We ran HSE06 on hydrogen at an interstitial site paired with scandium on the hafnium site in monoclinic HfO₂ (charge +1, spin 1/2, about C1 symmetry, nucleus: O with 3 Hf at 2.02 to 2.21 Å, 2.74 Å from the atom with the most spin) and found that its isotropic ¹⁷O hyperfine coupling a is -9.57 MHz, its axial ¹⁷O hyperfine coupling b (A∥ = a + 2b) is -9.55 MHz, its quadrupole coupling eQVzz/h of ¹⁷O is -0.98 MHz, its field-gradient asymmetry η is 0.15, its net spin on the atom (in its Voronoi cell) is 0.054 electrons and its net s spin on the atom (in its PAW sphere) is 0.002 electrons.
We ran PBEsol ΔSCF on r2SCAN+rVV10 geometries on an O atom (in a molecule with no bond to the surface; bonded to C and Hf; one of 4 alike) of intact adsorbed Hf(OtBu)4 on hydroxylated α-Al2O3(0001), with 15.3 bridging OH per nm² (coverage 0.73 per nm²) (remark: not checked against measurements) and found that its core-level O 1s binding-energy shift (relative to O bonded to C and Hf in gaseous Hf(OtBu)4) is -0.61 eV.
We ran RPBE//rev-vdW-DF2 on on-surface decomposition of Al(N(CH₃)₂)3I* to Al(N(CH₃)₂)3* and I* on D0₂₃ ZrAl₃(110) with Al termination and found that its activation barrier from the adsorbed reactant is 0.64 eV.
When Ru-segregated Ir(111)/TiN(001) coincidence interface (one solute atom per 1.02 nm², with TiN strained 3.6% and 0.3% to fit a 16:11 surface-cell match at 4.3° rotation) is calculated with PBEsol (remark: not checked against measurements; an idealized interface, with no sites tried inside the TiN), the segregation energy from a substitutional site in bulk Ir (negative if bound) (most stable site) is 0.00 eV.
When an O atom (bonded to 3 In and 1 Zn; 2.49 Å from the defect) at an O vacancy with one H 4.2 Å away (charge -1; as H on metal; the missing O was bonded to 1 In and 2 Ga; the metals nearest to the vacant site are Zn at 1.7 Å, In at 1.8 Å, In at 2.3 Å, In at 2.4 Å and Ga at 3.5 Å) in a-InGaZnO (In:Ga:Zn = 4:1:1) is calculated with r2SCAN (remark: such values missed their lab check; a learned potential made the glass; metals trap two of the electrons, and in HSE06 such forms are almost never as stable as charge +1), the quadrupole coupling C_Q of ¹⁷O is 1.79 MHz and the field-gradient asymmetry η is 0.40.
When the reaction Ge-O + HBr → Ge-Br + H-O of one molecule with one Ge-O bond in amorphous GeO2 (at one 1.75 Å bond picked as typical, with the attacked Ge bonded to 4 O, and the leaving O to 2 Ge at an angle of 135° to the bond) is calculated with r2SCAN on r2SCAN+rVV10 geometries (remark: not checked against measurements; a learned potential made the glass), the energy of the molecule beside the bond before it reacts (relative to the free gas and the empty glass) is -0.20 eV.
We ran harmonic transition-state theory on rev-vdW-DF2 on the reaction Rh(CH2CHCHCH2)(Cp)* → Rh(cyclo[CCHCHCHCH])(CH2CHCHCH2)* + H* on Rh(211) precovered with 7.9 NH per nm² (1.78 nm² cell) (remark: this method missed its lab check on clean surfaces' barriers; may be too fast, as any rise to the separated fragments isn't counted) and found that its log10 of the forward rate constant in s⁻¹ (200 °C) is 5.1, its log10 of the forward rate constant in s⁻¹ (300 °C) is 6.2, its log10 of the forward rate constant in s⁻¹ (400 °C) is 7.0 and its log10 of the reaction probability per collision from the gas (300 °C, if the layer doesn't block it) is -3.3.
When oxygen on the nitrogen site paired with a nitrogen-on-boron antisite in hexagonal BN (at the measured lattice, charge 0, spin 1/2, about Cs symmetry, nucleus: B with 3 N at 1.44 to 1.45 Å, 3.12 Å from the atom with the most spin, mean of 2 alike) is calculated with DD-PBE0 on HSE06 geometries, the isotropic ¹¹B hyperfine coupling a is -0.08 MHz, the axial ¹¹B hyperfine coupling b (A∥ = a + 2b) is 0.70 MHz, the quadrupole coupling eQVzz/h of ¹¹B is 3.74 MHz and the net spin on the atom (in its Voronoi cell) is 0.000 electrons.